Compound	Symmetry	Method	Remark	Result
ordered HgSe$_{0.5}$Te$_{0.5}$	I-42d	DFT (PBEsol)	-	elastic constant C44 21.55 GPa; Poisson's ratio (Hill average) 0.361; longitudinal speed of sound in a polycrystal 2.864 km/s; transverse speed of sound in a polycrystal 1.335 km/s; elastic Debye temperature 141.4 K
ordered CaAuAs$_{0.5}$P$_{0.5}$	P3m1	DFT (r2SCAN)	doubtful	elastic constant C44 26.81 GPa; Poisson's ratio (Hill average) 0.289; longitudinal speed of sound in a polycrystal 4.038 km/s; transverse speed of sound in a polycrystal 2.201 km/s; elastic Debye temperature 262.4 K
Hf$_2$OSe	P6$_3$/mmc	SevenNet-0 (machine-learned potential)	doubtful: it relaxed to a cell whose proportions differ from the given one's by over 8%	elastic constant C44 74.22 GPa; Poisson's ratio (Hill average) 0.337; longitudinal speed of sound in a polycrystal 4.650 km/s; transverse speed of sound in a polycrystal 2.307 km/s; elastic Debye temperature 312.1 K
Au$_3$VTe$_4$	P-43m	DFT (PBEsol)	-	elastic constant C44 14.15 GPa; Poisson's ratio (Hill average) 0.286; longitudinal speed of sound in a polycrystal 2.423 km/s; transverse speed of sound in a polycrystal 1.327 km/s; elastic Debye temperature 143.1 K
ordered Cd$_{0.125}$Hg$_{0.375}$Zn$_{0.5}$S	P3m1	PET-OMat-S+D3(BJ) (machine-learned potential)	-	elastic constant C44 19.49 GPa; Poisson's ratio (Hill average) 0.347; longitudinal speed of sound in a polycrystal 4.032 km/s; transverse speed of sound in a polycrystal 1.952 km/s; elastic Debye temperature 231.6 K
SrMgO$_2$	P4/mmm	rigid-ion Morse (force field)	-	elastic constant C44 43.10 GPa; Poisson's ratio (Hill average) 0.259; longitudinal speed of sound in a polycrystal 6.285 km/s; transverse speed of sound in a polycrystal 3.586 km/s; elastic Debye temperature 492.5 K
Mg$_3$Pd$_4$Al$_2$	P-3m1	PET-MAD-S 1.6 (machine-learned potential)	-	elastic constant C44 43.64 GPa; Poisson's ratio (Hill average) 0.327; longitudinal speed of sound in a polycrystal 4.962 km/s; transverse speed of sound in a polycrystal 2.514 km/s; elastic Debye temperature 337.4 K
ordered ZnSn$_{0.5}$Si$_{0.5}$N$_2$	I-4	MACE-MPA-0 (machine-learned potential)	-	elastic constant C44 117.8 GPa; Poisson's ratio (Hill average) 0.273; longitudinal speed of sound in a polycrystal 6.705 km/s; transverse speed of sound in a polycrystal 3.746 km/s; elastic Debye temperature 538.7 K
CsAlBiH	P3m1	PET-MAD-S 1.6 (machine-learned potential)	-	elastic constant C44 14.67 GPa; Poisson's ratio (Hill average) 0.238; longitudinal speed of sound in a polycrystal 2.991 km/s; transverse speed of sound in a polycrystal 1.754 km/s; elastic Debye temperature 185.8 K
Ti3Cu2Al	P4/mmm	PET-OMat-S (machine-learned potential)	-	elastic constant C44 77.47 GPa; Poisson's ratio (Hill average) 0.335; longitudinal speed of sound in a polycrystal 5.633 km/s; transverse speed of sound in a polycrystal 2.804 km/s; elastic Debye temperature 380.0 K
TaZnAl	P4/nmm	PET-OMat-S (machine-learned potential)	-	elastic constant C44 67.06 GPa; Poisson's ratio (Hill average) 0.306
Mg$_3$ZrAg$_4$	P4/mmm	MACE-MPA-0 (machine-learned potential)	-	elastic constant C44 39.12 GPa; Poisson's ratio (Hill average) 0.316; longitudinal speed of sound in a polycrystal 3.964 km/s; transverse speed of sound in a polycrystal 2.057 km/s; elastic Debye temperature 255.2 K